tetragonal AgIn2Y (space group I4/mmm) by r2SCAN → yttrium 4d density of states at the Fermi energy per eV per yttrium atom 0.47, silver 4d density of states at the Fermi energy per eV per silver atom 0.040, indium 5s density of states at the Fermi energy per eV per indium atom 0.068, indium 5p density of states at the Fermi energy per eV per indium atom 0.25